Computed values

| compound | symmetry | theory | density [g cm⁻³] | E_compound − E_competing phases [meV/atom] | cohesion energy [eV per atom] | DOS at the Fermi level [per eV per atom] | expt. |
|---|---|---|---|---|---|---|---|
| A15 Nb3Ge | Pm-3n | r2SCAN | 8.56 | 50 | 6.13 | 1.34 | density = 8.47 g/cm³ (β-W type, X-ray density) |